Calculated properties

1. Ba2CuO3 [Immm], -2.4% uniaxial strain along [010]: PET-OMAD-S (machine-learned potential) energy difference ΔE with respect to the unstrained lattice 3.805 meV/atom, longitudinal stress in uniaxial tension (+) or compression (−) -3.029 GPa
2. orthorhombic RuRhCo<sub>6</sub> [Pmm2], +2% biaxial (001) strain at constant perpendicular cell length: PET-OMat-S (machine-learned potential) energy difference ΔE with respect to the unstrained lattice 12.81 meV/atom, average in-plane stress (tensile positive) 8.420 GPa